crystal & space group & case & theory & remark & result \\
\hline
amorphous SiO2 & - & Ag on Si's site, mean over sites & HSE & this method missed its lab check; a learned potential made the glass; HSE06 spreads holes too much in silica & vertical level above valence band (charge 0 to -1) 3.63 eV; vertical level below conduction band (charge 0 to -1) 3.86 eV \\
LaIrGeP & P4/nmm, no. 129 & iridium-193 Mössbauer spectra & r²SCAN & - & quadrupole splitting (Ir) 0.39 mm/s; field gradient Vzz (Ir) 2.53 ×10²¹ V/m²; field gradient's asymmetry (Ir) 0.00 \\
K₄CdBr₆ & R3̄c, no. 167 & n-type carriers & r²SCAN+SOC & - & Seebeck coefficient at 600 K (doping 1e+21 per cm³) -12 μV/K \\
Zn₄P₆N₁₂S & I4̄3m, no. 217 & Mn_Zn center, in equilibrium with the phases into which the crystal would decompose & r²SCAN with HSE06 band edges & - & formation energy with Fermi level in mid gap 0.01 eV \\